Calculated properties

Crystal & Symmetry & Case & Functional & Remark & Result \\
\hline
the gas-phase dissociative ionization e⁻ + Mo(NtBu)(OH) → Mo(OH) + NtBu⁺ (rearranged) + 2 e⁻ & - & - & B2GP-PLYP-D3(BJ)//ωB97X-D3(BJ) & not checked against measurements & minimum energy thermochemically required for the reaction at 0 K 11.21 eV \\
TiN & Fm-3m & Pd migration by the interstitial mechanism & PBEsol on r²SCAN geometries & not checked against measurements & E$_{m}$ (3D) 0.53 eV; formation energy of the highest transition state for Pd migration, referenced to bulk Pd 10.79 eV \\
alpha-quartz SiO$_{2}$ & P3$_{2}$21 & vacancy–boron complex (V$_{O}$–B$_{Si}$), charge +1, atom: B with 3 O at 1.35 to 1.37 Å, part of the defect & r²SCAN ΔSCF & such values missed their lab check, which had only other elements; an unsure alignment & B 1s core-level binding energy shift relative to substitutional B on the Si site in charge state -1 2.14 eV; initial-state contribution to the B 1s core-level shift relative to substitutional B on the Si site in charge state -1 2.00 eV \\
gas-phase reaction Y(SiH3)Cl2 → YCl2 + SiH3 & - & - & CCSD(T)//PBE0-D3(BJ) & not checked against measurements & bond dissociation energy at 298 K (as an enthalpy) 240.1 kJ mol⁻¹ \\